Simulation summary

CsNa(NO3)2 [C2/c] was studied in r2SCAN shifted to the HSE06 gap, where its refractive index at long wavelengths equals 1.55, its electronic permittivity equals 2.41, its refractive index at 589 nm equals 1.57, its birefringence at long wavelengths equals 0.200, its birefringence at 589 nm equals 0.214 and its Abbe number equals 44.

C16H20O3 [P-1] was studied in r2SCAN+rVV10 shifted to the HSE06 gap, where its refractive index at long wavelengths equals 1.78, its electronic permittivity equals 3.15, its refractive index at 589 nm equals 1.87, its birefringence at long wavelengths equals 0.420, its birefringence at 589 nm equals 0.590 and its onset of direct absorption at 1 per μm equals 2.96 eV.